Q: What does rev-vdW-DF2 give for CH3C(CH)N adsorbed on Mo(321) (remark: this method missed its lab check)?
A: The ΔE_form with CH₄, NH₃ and H₂ gases as the energy reference is 1.01 eV.